Calculated properties

According to rigid-ion Morse (force field), rutile germanium oxide (started as Pnnm) has an energy relative to the rutile phase of 0.000 meV per atom.
According to DFT (PBEsol), HfO2 (hafnium dioxide) (P3_221) has an energy relative to the rutile phase of 347.7 meV per atom.
According to PET-OMat-S (machine-learned potential), γ-MgH2 (Pbcn) (started as Pbcn) has an energy relative to the rutile phase of 2.14 meV per atom.
According to PET-OMAD-S (machine-learned potential), TiO2 (P3121) has an energy relative to the rutile phase of 99.75 meV per atom.